Simulation summary

According to r²SCAN+rVV10, the reaction C6H5S* + H2 → PhSH + H* at a full inhibitor layer of benzenethiol (bound by PhSH → C6H5S* + ½ H2; 2.0 per nm²) on bare (110) face of molybdenum (1.54 nm² surface unit cell) (remark: the saddle covers only an earlier part of the step; the saddle may be that of another motion) has a H-S distance at the transition state (a bond that the reaction forms) of 3.65 Å, a H-H distance at the transition state (a bond that the reaction breaks) of 0.76 Å, a S-Mo distance at the transition state (a bond that the reaction breaks, shortest of 3) of 2.45 Å, a S-Mo distance at the transition state (a bond that the reaction breaks, longest of 3) of 2.73 Å, a C-Mo distance at the transition state (a bond that the reaction breaks, shortest of 9) of 2.15 Å and a C-Mo distance at the transition state (a bond that the reaction breaks, longest of 9) of 2.65 Å.